Computed values

r²SCAN+rVV10+SOC gives Sn3TeSe5 (R3, #146) (+1.5% biaxial strain in the (0001) plane) a strain energy of 4.328 meV/atom and an avg. in-plane stress (+ = tension) of 1.647 GPa.

HSE06 predicts that HgZn4STe4 (R3m) (+1% uniaxial strain along [1-100]) has a calculated minimum direct band gap of 0.678 eV, a strain energy of 0.489 meV/atom and an applied uniaxial stress (σ > 0 for tension) of 0.550 GPa.

PBEsol predicts that InAlPAs (Cm) has a mean atomic volume of 24.0 Å³/atom.

HSE06 gives PbAgCs2F6 (Fm-3m, #225) (remark: without LO-TO splitting) a top zone-centre optical mode of 307 cm-1.

r2SCAN gives PbHgCu2S2Se2 (Fmm2, #42) an electronic density of states near the Fermi level (within about 0.2 eV) of 0.258 states/eV per atom.

r2SCAN predicts that HgLiRbF6 (P312, #149) has a density ρ of 4.348 g/cm^3, a mean NN distance of 2.112 Å, a unit-cell edge length a of 5.392 Å, a unit-cell parameter c of 6.174 Å and a ⟨dNN⟩ (Rb site, 6-fold coordination) of 2.801 Å.

HSE06 predicts that ZnSnMg4O6 (C2/m, #12) has a density ρ of 4.931 g/cm^3, a mean NN distance of 2.116 Å, a unit-cell edge length a of 16.31 Å, a b lattice parameter of 3.045 Å, a unit-cell parameter c of 5.375 Å and a β angle of the conventional unit cell of 107.9 deg.

PBEsol+D3(BJ) predicts that Ga4AlP4Sb (R3m, #160) has a calculated band gap of 0.00 eV.

PET-MAD-S 1.6 (machine-learned potential) gives ZnHgCd2Te4 (R3m, #160) a bulk modulus B0 of 40 GPa.

MACE-MPA-0 (machine-learned potential) predicts that MgCa2BaO (P4/mmm, #123) (remark: without LO-TO splitting) has a top zone-centre optical mode of 201 cm-1.

MN12-SX predicts that Si4C3Ge (I-42m, #121) (+0.5% uniaxial strain along [110]) has a calculated minimum direct band gap of 0.997 eV.

AM05 predicts that CoMn2CrTa2 (C2/m, #12) has an electronic density of states near the Fermi level (within about 0.2 eV) of 1.329 states/eV per atom.

LDA gives PdPbBr6 (R-3m) (remark: doubtful: it includes the strain energy of another functional's geometry) a ΔEf of -0.73 eV per atom.

r²SCAN+rVV10 predicts that Zn3HgMg2O6 (P3m1, #156) (remark: doubtful: the gap is so narrow that the bands may be inverted) has an electron band mass of 0.19 m0.

r2SCAN gives ZnMgSc2 (P4/mmm, #123) (remark: doubtful) a mean carrier speed at the Fermi energy of 2.289 10⁵ m/s.

TASK predicts that GaAl2P2Sb (Imm2) (on the lattice of GaAl2P2As) has a calculated band gap of 1.50 eV.